We ran r²SCAN on Ba(O2)2 (barium superoxide) (No. 14) and found that its electron effective mass in a direction tilted 35 degrees from the c axis is 4.6 m_e, its electron mass parallel to the b-axis is 8.4 m_e and its conduction-band effective mass 35° off the bc-plane normal is 14 m_e.
When the barium titanium nitride BaTi4N6 (No. 63) is calculated with r²SCAN, the me*[100] is 0.64 m_e, the electron mass parallel to the b-axis is 2.2 m_e and the conduction-band effective mass along c is 2.7 m_e.
When Na3VCl6 (C2) is calculated with r2SCAN+U+rVV10, the electron effective mass at 2° from [10−1] is 9.8 m_e, the electron mass parallel to the b-axis is 12 m_e and the [101]-direction electron mass is 15 m_e.
We ran r²SCAN on SrMgB2O5 (No. 14) and found that its me* at 6° from a is 0.40 m_e, its me* at 6° from the ab-plane normal is 0.55 m_e and its electron mass parallel to the b-axis is 0.62 m_e.